- PbVO2(SeO3)F (Pbca): PBE+D3 formation energy -1.72 eV per atom